DFT results

formula & case & functional & remark & result \\
\hline
gaseous CoBr(CO)3 & name: bromotricarbonylcobalt & ωB97X-D3(BJ) & a ground state's spin is unsure & Co–Br separation 2.291 Å; r(Co-C) (center to ligand) 1.919 Å; Br–Co–C valence angle 117 degrees; C–Co–C interatomic angle 101 degrees \\
gaseous CoBr(CO)⁻ & doublet, anion of: bromo(carbonyl)cobalt & ωB97X-D3(BJ) & - & Co–Br separation 2.319 Å; Co–C separation 1.685 Å; Br–Co–C valence angle 180 degrees \\